Computed values

1. intermetallic Ta6Zn7(10-11) surface (space group R-3m), 8.5 Å thick layer: HSE06 work function 4.09 eV
2. GaTaO4 (gallium tantalum oxide) (space group Cmmm), N_O (next to 1 Ga and 2 Ta), 1 out of 16: r²SCAN total spin magnetic moment of the cell 1 Bohr magnetons, maximum spin magnetic moment on a single atom 0.662 Bohr magnetons
3. CaRh2GaGe (space group I4mm), (100) surface, 8.3 Å film: MACE-MPA-0 (machine-learned potential) specific surface energy 1.26 J/m2
4. intermetallic Y4Al3Zn3 (space group Amm2): r2SCAN+SOC DOS within ~0.4 eV of EF 0.634 states/eV per atom
5. intermetallic CaCu2In(001) surface (space group Pmma), 21.5 Å thick layer: MGGAC DOS within ~0.2 eV of EF 0.471 states/eV per atom
6. InSbSSe2 (space group P3m1), sheet, 2 layers: revTPSS (remark: doubtful) ionization potential (IP) 4.81 eV
7. Fe4CoAl2 (space group R-3m): EAM (force field) lowest zone-center optical phonon frequency (negative if imaginary) 150.2 cm-1
8. Sr2In4O7N (space group P1), far configuration: PBEsol calculated energy gap between occupied and unoccupied states 0.214 eV
9. Sr4MgZnSbAs3 (space group Cm): PBEsol me* 0.12 m_0
10. HfZr7N8 (hafnium zirconium nitride) (space group C2/m), C_N (site 4 of 4), 1 out of 24: HSE12 DOS within ~0.4 eV of EF 0.259 states/eV per atom
11. TeP2O6F2 (space group P-3), atomically thin sheet, number of layers: 1: N12-SX EA 2.69 eV
12. intermetallic Sc4Ir2In (space group R-3m), Pt_Ir, 1 out of 8: optB88-vdW DOS within ~0.4 eV of EF 0.625 states/eV per atom
13. SrCaAg2 (space group Pmma), neutral Sr vacancy, 32-atom cell, from the pure elements: SG4 (remark: doubtful: it includes the strain energy of another functional's geometry) formation energy 2.25 eV
14. Zr2ZnAl (space group Amm2), (010) surface, 10.1 Å film: PBEsol specific surface energy 1.83 J/m2
15. PbHfO3 (lead hafnium oxide) (space group C2/m), (110) surface, 3.7 Å thick layer: HSE06 nearest-neighbor distance averaged over all atoms 2.054 Å, separation of the film's two opposite outermost atomic planes 2.801 Å, closest atom–atom distance 1.943 Å
16. TiFeP (space group Pnma), (001) surface, 6.7 Å film: PBEsol work function 3.86 eV